First-principles data

compound & case & functional & remark & log10 of the reactive sticking coefficient at 300 °C, neglecting site blocking by the layer \\
\hline
surface reaction (CH$_{3}$)$_{3}$CNH$_{2}$_ads → CH$_{3}$C(CH$_{2}$)(CH$_{3}$)NH$_{2}$_ads + H_ads on Mo(110) with 3.6 × 10¹⁴ cm⁻² of preadsorbed PF$_{3}$ & 1.12 nm² surface supercell & harmonic transition-state theory on optB88-vdW//rev-vdW-DF2 & the same calculation in rev-vdW-DF2 missed its lab check on clean surfaces' barriers; any barrier to entering the layer is left out; may be too fast, as any rise to the separated fragments isn't counted & 0.0 \\